DFT results

Compound & System & Functional & Remark & net Rh deposition per ALD cycle at 200 °C [atoms/nm²] \\
\hline
Rh deposition on an Rh(211) substrate by thermal ALD with sequential exposures to Rh(CH$_2$CHCH$_2$)$_3$ and then NH$_3$ & doses: 10 Pa for 2 s then 100 Pa for 10 s, with 5 s purges & a mean-field microkinetic model on RPBE//rev-vdW-DF2 (worse than guessing on published processes) & this model missed its lab check; every site acts as a step edge in the model; the precursor already loosens a ligand as it lands; the model has no sink for the precursor's carbon, so any that stays limits growth; no growth of Rh, with solid C favoured; that may be false, as this functional puts deposition too far uphill & 0.00 \\